DFT results

Compound	Symmetry	Theory	Remark	Longitudinal speed of sound in a polycrystal [km/s]	Transverse speed of sound in a polycrystal [km/s]	Elastic Debye temperature [K]
As3 Li2 Ni4 P1	Amm2	r2SCAN	-	4.720	2.047	282.2
As2 Ga1 In5 N2 P2	P1	PET-MAD-S 1.6 (machine-learned potential)	-	4.801	2.599	309.9
Ag3 Si1	Cmmm	PBEsol	-	4.091	1.674	223.1
Cu4 Nb1 Zn1	F4̄3m	PET-OMat-S (machine-learned potential)	-	4.848	2.345	330.7
La2PdCu	Fm-3m	MACE-MPA-0 (machine-learned potential)	-	3.168	1.455	167.5
Au1 Na1 Te1	F4̄3m	LDA	-	3.355	1.733	201.6
Hg1 Mg3 Se2 Te2	Amm2	PBEsol	-	3.552	1.664	179.4
C6 Si5 Sn1	P1	r2SCAN	-	9.906	6.136	888.1
Au3 Nb1 Te4	P4̄3m	PET-MAD-S 1.6 (machine-learned potential)	-	2.584	1.361	145.1
Bi1 Ca1 Cd1 Na1	F4̄3m	PET-OMAD-S (machine-learned potential)	-	3.019	1.701	187.1
Fe2 Rh1 V1	I4/mmm	PBEsol	doubtful	6.045	3.465	504.5
Ge1 Mg2 O6 Si1	R3	PBEsol	-	8.783	5.048	793.8